{"compound": "reaction Pt(MeCp)* + O* → Pt* + cyclo[C(CH3)(O)CHCHCHCH]* on Pt(111)", "method": "rev-vdW-DF2", "remark": "the saddle is only one stage's, and another may be higher; the barrier may be too low, as DFT didn't follow the whole path; DFT didn't follow the whole path", "length of the breaking Pt-C bond in the transition state [angstrom]": 2.89, "length of the forming C-O bond in the transition state [angstrom]": 1.45, "magnitude of the TS imaginary frequency with the slab atoms held fixed [cm^-1]": 17, "net Bader charge on the adsorbate in the activated complex [e]": -0.36, "zero-point energy contribution to the forward activation barrier [eV]": 0.00}